{"compound": "HfInS₂", "space_group": "R3̄m", "method": "mBEEF", "ΔHf [eV/atom]": -1.22}
{"compound": "4H-SiC", "space_group": "P63mc", "system": "+2.4% shear strain between [1-100] and [0001]", "method": "DD-r2SCANH", "computed bandgap energy [eV]": 3.33, "expt.": "unstrained SiC (4H, P63mc): band gap = 3.26 eV (300 K)"}